Calculated properties

[r2SCAN] amorphous In-Ga-Zn oxide (In:Ga:Zn = 2:1:2), In atom (bonded to 6 O; 3.76 Å from the defect) at an O vacancy holding one H (charge +1; as H on metal; the missing O was bonded to 2 In and 1 Ga; nearest metals In at 2.0 Å, Ga at 2.0 Å, In at 2.1 Å, Ga at 3.2 Å and Zn at 3.6 Å) (remark: not checked against measurements; a learned potential made the glass; includes a lasting rearrangement of the glass; without the cell's charged background, about 0.2 eV higher per unit of positive charge; with the core hole its sign may differ): initial-state In 1s core-level binding energy shift relative to the In average in the defect-free film = -0.09 eV, initial-state ΔBE(In 1s) vs. the same atom without the defect = 0.07 eV